Simulation summary

monoclinic RuCa$_3$Br$_3$ (#11)
functional: r2SCAN+rVV10
smallest ruthenium–ruthenium separation d$_{min}$: 2.33 Å
distance between the nearest calcium and ruthenium atoms: 2.85 Å
distance between the nearest calcium and bromine atoms: 2.87 Å

Y4Ir4Ga (C2/m)
functional: r2SCAN
optical absorption per unit volume of a small spherical particle in water between 400 and 700 nm: 15 μm²/μm³
optical absorption per unit volume of a small spherical particle in water between 700 and 1350 nm: 4.8 μm²/μm³

hexagonal ZnBa$_2$Ge$_3$ (#194)
functional: r2SCAN
Ba 5d partial density of states at the Fermi level per eV per Ba atom: 0.18
Zn 3d partial density of states at the Fermi level per eV per Zn atom: 0.008
Ge 4s partial density of states at the Fermi level per eV per Ge atom: 0.018
Ge 4p partial density of states at the Fermi level per eV per Ge atom: 0.14

trigonal CuAs$_2$Se (#156)
functional: r2SCAN+rVV10
mean Bader charge on copper atoms: 0.41 e
mean Bader charge on arsenic atoms: 0.06 e
mean Bader charge on selenium atoms: -0.52 e